Formula; Space group; Case; Method; Result
Al4NP3; R3m; -; GGA-PBEsol; "directional harmonic mean hole mass ⟨1/m_h*⟩⁻¹ 0.352 m0; Hill-averaged shear modulus G_H 44.12 GPa; Young's modulus (Voigt–Reuss–Hill average) 115.0 GPa; elastic stiffness constant C11 152.4 GPa; elastic stiffness constant C12 69.13 GPa"
rock-salt CdSe; -; +1% (001) biaxial strain; optB86b-vdW; softest optical mode frequency at q = 0 (negative if unstable) 81.48 cm⁻¹
ordered Si0.5Ge0.5O2; I-4; periodic 1/1 multilayer; r²SCAN; "mean phonon thermal conductivity κ_ph at a temperature of 300 K 14.01 W/m-K; κ_lat ⊥ c at 300 K 15.59 W/m-K; c-axis κ_lat at 300 K 10.85 W/m-K; mean κ_lat of the monoisotopic crystal at T = 300 K 14.15 W/m-K"
ordered Rb0.5K0.5Br; Fm-3m; using the RbKCl2 cell parameters; r²SCAN; softest optical mode frequency at q = 0 (negative if unstable) 113.0 cm⁻¹